First-principles data

r2SCAN gives tetragonal Ba₂SrZr₂O₇ (I4/mmm, #139) a hole mass (in the ab plane) of 4.0 m_e and a hole mass (along c) of 3.6 m_e. r2SCAN predicts that monoclinic Na₂Sc₂TiSe₆ (C2/m, #12) has a hole mass (along b) of 0.28 m_e, a hole mass (along a) of 0.35 m_e and a hole mass (normal to the ab plane) of 9.8 m_e. r²SCAN+rVV10 predicts that monoclinic Sc₂PuBr₆ (C2/m, #12) has a hole mass (along a) of 1.2 m_e and a hole mass (along b) of 2.3 m_e. r²SCAN+rVV10 gives monoclinic TlRuBr₆ (C2/m, #12) a hole mass (at 2° from c) of 3.4 m_e, a hole mass (along b) of 4.8 m_e and a hole mass (at 2° from the normal to the bc plane) of 13 m_e. r2SCAN gives SrCuCr2O8 (P-1) a hole mass (at 10° from the normal to the bc plane) of 1.9 m_e and a hole mass (at 10° from b) of 10 m_e. r2SCAN gives hexagonal CsZn₄SbO₇ (P6₃mc, #186) a hole mass (in the ab plane) of 2.5 m_e and a hole mass (along c) of 10 m_e. r2SCAN predicts that trigonal TbTmCF₂ (P3m1, #156) has a hole mass (in the ab plane) of 1.7 m_e and a hole mass (along c) of 15 m_e. r²SCAN+rVV10 predicts that monoclinic Cu(CO)(HSO₄) (P2₁/c, #14) has a hole mass (along a) of 4.2 m_e and a hole mass (along b) of 5.1 m_e. r²SCAN+rVV10 gives monoclinic Ca₂Bi₁₀O₁₇ (Cm, #8) a hole mass (along a) of 3.4 m_e and a hole mass (along b) of 8.6 m_e. r2SCAN gives triclinic La₄Cu₆MnS₁₀ (P1̄, #2) a hole mass (at 10° from [111]) of 1.1 m_e, a hole mass (at 24° from [1−10]) of 2.1 m_e and a hole mass (at 15° from [11−1]) of 3.0 m_e. r²SCAN+U+rVV10 predicts that trigonal Cr₃SeBr₇ (P3m1, #156) has a hole mass (in the ab plane) of 4.9 m_e and a hole mass (along c) of 3.1 m_e. r2SCAN predicts that monoclinic SrAuTeO₆ (C2, #5) has a hole mass (along b) of 15 m_e, a hole mass (at 19° from a) of 23 m_e and a hole mass (at 19° from the normal to the ab plane) of 48 m_e. r²SCAN+rVV10 gives trigonal RbNaPuBr₆ (P3̄1c, #163) a hole mass (in the ab plane) of 4.6 m_e and a hole mass (along c) of 14 m_e. r²SCAN+U+rVV10 predicts that triclinic Ge₂MoF₈ (P1̄, #2) has a hole mass (at 10° from [10−1]) of 2.5 m_e, a hole mass (at 20° from [1−10]) of 8.0 m_e and a hole mass (at 18° from [111]) of 33 m_e. r²SCAN+rVV10 gives monoclinic Ag₂Cd₃Cl₈ (C2/m, #12) a hole mass (at 2° from the normal to the bc plane) of 3.5 m_e, a hole mass (at 2° from c) of 8.8 m_e and a hole mass (along b) of 9.5 m_e. r2SCAN predicts that tetragonal Ca₂CdN₂ (I4/mmm, #139) has a hole mass (in the ab plane) of 0.76 m_e and a hole mass (along c) of 4.2 m_e.